Calculated properties

crystal	symmetry	case	functional	remark	result
ordered PtGe₀.₅Si₀.₅	-	(100)-oriented film, film thickness ~7 Å, plane indexed on the ordered lattice	DFT-PBEsol	-	density of states within about 0.2 eV of the Fermi level 0.409 states/eV per atom
AgCo₂Cu₂	C2/m, monoclinic	-	DFT-PBE	-	density of states within about 0.2 eV of the Fermi level 0.937 states/eV per atom; spin polarisation near the Fermi level -66.66 %; largest spin moment on one atom 1.668 μB
(001)-oriented AgAl₃ surface	C2/m, monoclinic	slab thickness = 14.9 Å	DFT-PBE	doubtful	density of states within about 0.2 eV of the Fermi level 0.367 states/eV per atom
(110)-oriented In₃K surface	Fm3̄m, cubic	slab thickness = 10.7 Å	DFT-PBEsol	doubtful	density of states within about 0.2 eV of the Fermi level 0.482 states/eV per atom
(110)-oriented HfN₃Zr₂ surface	I4/mmm, tetragonal	slab thickness = 6.9 Å	DFT (LDA)	-	density of states within about 0.2 eV of the Fermi level 0.317 states/eV per atom
BBiNNi	P4/nmm, tetragonal	isolated sheet, layer count 2	DFT (LDA)	-	density of states within about 0.2 eV of the Fermi level 0.282 states/eV per atom
Co2B	I4/mcm	(101) surface, 8.1 Å film	revPBE	-	density of states within about 0.2 eV of the Fermi level 1.169 states/eV per atom; spin polarisation near the Fermi level -57.87 %; largest spin moment on one atom 1.322 μB
MnCoNi2	F-43m	(110) surface, 4.0 Å film	DFT-PBEsol	doubtful	density of states within about 0.2 eV of the Fermi level 1.170 states/eV per atom
ScZn3	P63/mmc	(0001) surface, 8.8 Å film	AM05	doubtful	density of states within about 0.2 eV of the Fermi level 0.552 states/eV per atom
3R-S₂Ta	-	-	DFT (LDA)	-	density of states within about 0.2 eV of the Fermi level 0.743 states/eV per atom; mean Fermi velocity 2.780 10⁵ m/s
FeMnNi₂	P4mm, tetragonal	-	DFT-PBE	-	density of states within about 0.2 eV of the Fermi level 1.376 states/eV per atom; mean Fermi velocity 2.053 10⁵ m/s; spin polarisation near the Fermi level 28.76 %; largest spin moment on one atom 2.260 μB
(100)-oriented ordered Hf₀.₅Zr₀.₅Si₀.₅Ge₀.₅ surface	Pmn2₁, orthorhombic	slab thickness = 3.8 Å	DFT-PBEsol	-	density of states within about 0.2 eV of the Fermi level 0.660 states/eV per atom
CoFe₃	-	(010)-oriented film, thickness ≈ 8 Å, indexed as {110} in the underlying cubic cell, Pd substituted for the outermost Co	rVV10	-	density of states within about 0.2 eV of the Fermi level 1.005 states/eV per atom; spin polarisation near the Fermi level -36.74 %; largest spin moment on one atom 2.720 μB
(010)-oriented NiSi surface	Pmmn, orthorhombic	slab thickness = 9.8 Å	DFT-PBEsol	-	density of states within about 0.2 eV of the Fermi level 0.358 states/eV per atom
FeMnV₂	P4/mmm, tetragonal	-	DFT (LDA)	-	density of states within about 0.2 eV of the Fermi level 0.975 states/eV per atom; mean Fermi velocity 2.425 10⁵ m/s; spin polarisation near the Fermi level 34.58 %; largest spin moment on one atom 0.422 μB
(010)-oriented B₄ThW surface	Cmmm, orthorhombic	slab thickness = 9.6 Å	DFT-PBEsol	-	density of states within about 0.2 eV of the Fermi level 0.425 states/eV per atom
CoNiGeSi	P21/m	-	RPBE	-	density of states within about 0.2 eV of the Fermi level 0.382 states/eV per atom
(100)-oriented Ni₅Pd₂ surface	C2/m, monoclinic	slab thickness = 4.0 Å	DFT-PBEsol	-	density of states within about 0.2 eV of the Fermi level 2.129 states/eV per atom; spin polarisation near the Fermi level -80.57 %; largest spin moment on one atom 0.841 μB
Nb2CN	C2/m	(010) surface, 7.9 Å film	DFT (r2SCAN)	-	density of states within about 0.2 eV of the Fermi level 0.432 states/eV per atom
(110)-oriented B2 AgSc surface	-	slab thickness = 9.7 Å	DFT-PBE	-	density of states within about 0.2 eV of the Fermi level 1.097 states/eV per atom
(001)-oriented AuCuSn₂ surface	Pnnm, orthorhombic	slab thickness = 6.6 Å	DFT-PBE	doubtful	density of states within about 0.2 eV of the Fermi level 0.704 states/eV per atom
body-centered cubic K	-	-	DFT-PBE	-	density of states within about 0.2 eV of the Fermi level 0.724 states/eV per atom; mean Fermi velocity 8.385 10⁵ m/s
(101)-oriented Sb₂Ti surface	I4/mcm, tetragonal	slab thickness = 4.3 Å	DFT-PBEsol	-	density of states within about 0.2 eV of the Fermi level 0.944 states/eV per atom
(110)-oriented In₄Ni surface	Ccce, orthorhombic	slab thickness = 5.4 Å	DFT-PBEsol	doubtful	density of states within about 0.2 eV of the Fermi level 0.579 states/eV per atom